{"formula": "tetragonal GeSn3Zn2O6", "sg": "P4mm, No. 99", "xc": "r2SCAN+rVV10", "E_f [eV atom⁻¹]": -1.3}
{"formula": "orthorhombic Ge3Si2C", "sg": "Imm2, No. 44", "xc": "TPSS", "electronic DOS in a window of about ±0.2 eV centered on the Fermi energy [states/eV per atom]": 0.060}
{"formula": "tetragonal Cd2ZnSe3", "sg": "I-4m2, No. 119", "case": "+1% (001) biaxial strain", "xc": "Stillinger-Weber (force field)", "strain energy [meV atom⁻¹]": 1.590, "average in-plane stress (tensile positive) [GPa]": 0.972}
{"formula": "AuIn2", "sg": "Fm-3m", "xc": "PBE", "bulk modulus B [GPa]": 55}
{"formula": "tetragonal Ba2ZrTiO6", "sg": "P4mm, No. 99", "case": "-1.5% (110) biaxial strain", "xc": "PBE", "unit-cell parameter a [Å]": 4.141, "cell parameter along the c axis [Å]": 8.121, "mass density [g/cm3]": 6.081, "avg. NN distance r_NN [Å]": 2.185, "shortest Zr nearest-neighbour distance [Å]": 2.070, "longest Zr bond length in the first coordination shell [Å]": 2.126}
{"formula": "hexagonal NaLiBa2As2", "sg": "P-62m, No. 189", "case": "-3% (10-10) biaxial strain", "xc": "HSE06@PBE", "calculated band-gap energy [eV]": 1.3}
{"formula": "monoclinic Pb3SnTi2O9", "sg": "Cm, No. 8", "case": "uniaxial strain ∥ [010]: +0.5%", "xc": "BLYP", "remark": "doubtful: the cell may not be fully relaxed", "directionally averaged hole effective mass (harmonic mean) [m_0]": 0.630}
{"formula": "orthorhombic InGaPSb", "sg": "Pmm2, No. 25", "case": "+2% (001) biaxial strain, out-of-plane dimension fixed", "xc": "LDA", "strain energy [meV atom⁻¹]": 8.589, "average in-plane stress (tensile positive) [GPa]": 2.510}
{"formula": "B2 AuZn", "sg": "Pm-3m, No. 221", "xc": "PBEsol", "remark": "without LO-TO splitting", "maximum zone-center phonon frequency (no LO-TO splitting) [cm-1]": 146}
{"formula": "monoclinic Ti2MoPtSi4", "sg": "Pm, No. 6", "case": "+2% (001) biaxial strain", "xc": "r²SCAN", "remark": "doubtful: the average over energy may be far from the value at the Fermi level itself, and can even change the other way", "electronic DOS in a window of about ±0.2 eV centered on the Fermi energy [states/eV per atom]": 0.558}
{"formula": "trigonal ordered ZrSe0.5Te1.5", "sg": "P3m1, No. 156", "xc": "rev-vdW-DF2", "E_f [eV atom⁻¹]": -0.9}
{"formula": "cubic RbCdF3", "sg": "Pm-3m, No. 221", "xc": "WC", "mean atomic volume [Å^3/atom]": 17}
{"formula": "monoclinic RbAlPBr", "sg": "Cc, No. 9", "xc": "revPBE", "electron effective mass [m_0]": 0.32}
{"formula": "tetragonal Hf2ZrNbO8", "sg": "P-4m2, No. 115", "case": "-0.5% (110) biaxial strain", "xc": "PBEsol", "mean atomic volume [Å^3/atom]": 11}
{"formula": "MoP2", "sg": "C2/m", "xc": "PBEsol", "⟨d_NN⟩ (Mo site, 11-fold coordination) [Å]": 2.659}
{"formula": "tetragonal IrO2", "sg": "P42/mnm, No. 136", "xc": "PBEsol", "unit-cell parameter a [Å]": 4.485, "cell parameter along the c axis [Å]": 3.165, "mass density [g/cm3]": 11.70, "avg. NN distance r_NN [Å]": 1.959, "experimental value": "a = 4.49, c = 3.14 Å (rutile), density 11.72 g/cm³ (tetragonal)"}
{"formula": "orthorhombic TiMoSi2", "sg": "Pmm2, No. 25", "xc": "r²SCAN", "unit-cell parameter a [Å]": 3.120, "lattice parameter b [Å]": 4.002, "cell parameter along the c axis [Å]": 4.652, "mass density [g/cm3]": 5.718, "avg. NN distance r_NN [Å]": 2.611}
{"formula": "tetragonal SrCaAl2O6", "sg": "P4/mmm, No. 123", "case": "uniaxial strain ∥ [001]: +1.5%", "xc": "PBE", "mean strain normal to the load axis [%]": -0.380}
{"formula": "rhombohedral Y2In2AlN5", "sg": "R-3m, No. 166", "case": "+2% (0001) biaxial strain", "xc": "PET-OMAD-S (machine-learned potential)", "strain energy [meV atom⁻¹]": 11.08, "average in-plane stress (tensile positive) [GPa]": 6.899}
{"formula": "GeBi2Se2Te2", "sg": "I-4m2", "xc": "PET-OMAD-S (machine-learned potential)", "E_f [eV atom⁻¹]": -0.1}
{"formula": "cristobalite-like BPO4", "case": "+2.25% (001) biaxial strain", "xc": "GW (G0W0@PBE)", "calculated band-gap energy [eV]": 10.5}
{"formula": "cubic CeOTe", "sg": "F-43m, No. 216", "xc": "AM05", "calculated lowest direct bandgap [eV]": 0.811}
{"formula": "tetragonal Ti3VO8", "sg": "P-4m2, No. 115", "case": "5 GPa", "xc": "RPBE", "magnetic moment [μB/atom]": 0.1}
{"formula": "Ge2PBr", "case": "2D form, +2.4% uniaxial strain along the shortest lattice vector, other dimensions fixed", "xc": "PBE", "electron affinity (EA) [eV]": 4.6}
{"formula": "NaTlZn2H6", "sg": "P4/mmm", "case": "at 5 GPa", "xc": "PBEsol", "unit-cell parameter a [Å]": 3.591, "cell parameter along the c axis [Å]": 7.539, "mass density [g/cm3]": 6.222, "avg. NN distance r_NN [Å]": 1.950}
{"formula": "rhombohedral ordered MgSe0.5Te0.5", "sg": "R3m, No. 160", "xc": "PBEsol", "mean atomic volume [Å^3/atom]": 30}
{"formula": "BaSnHfZrO6", "sg": "R3m", "xc": "MACE-MPA-0 (machine-learned potential)", "remark": "without LO-TO splitting", "maximum zone-center phonon frequency (no LO-TO splitting) [cm-1]": 763}
{"formula": "BaCaTi2O6", "sg": "Amm2", "case": "-1% biaxial strain in the (001) plane", "xc": "TASK", "directionally averaged hole effective mass (harmonic mean) [m_0]": 1.384}
{"formula": "Y2HfZrO7", "sg": "Cm", "xc": "MACE-MPA-0 (machine-learned potential)", "arithmetic mean of the Voigt and Reuss shear moduli [GPa]": 28.52, "VRH-averaged elastic modulus E [GPa]": 78.17, "Poisson's ratio (Voigt–Reuss–Hill average)": 0.371, "v_L (polycrystal) [km/s]": 5.246, "S-wave velocity of the polycrystalline material [km/s]": 2.378, "Debye temperature from elastic constants [K]": 312.0}
{"formula": "rhombohedral ordered Si0.5Ge0.5", "sg": "R-3m, No. 166", "case": "uniaxial strain ∥ [11-20]: -2%", "xc": "PET-OMat-S (machine-learned potential)", "strain energy [meV atom⁻¹]": 3.854, "uniaxial tensile stress (negative in compression) [GPa]": -2.786}
{"formula": "tetragonal Hf2ZrSnO8", "sg": "P-42m, No. 111", "xc": "SevenNet-0 (machine-learned potential)", "lowest zone-centre optic mode frequency (negative when imaginary) [cm-1]": -27.41}
{"formula": "tetragonal Pb2TiNbO6", "sg": "P4/mmm, No. 123", "case": "uniaxial strain ∥ [110]: -4.5%", "xc": "MACE-MPA-0 (machine-learned potential)", "strain energy [meV atom⁻¹]": 15.05, "uniaxial tensile stress (negative in compression) [GPa]": -8.224}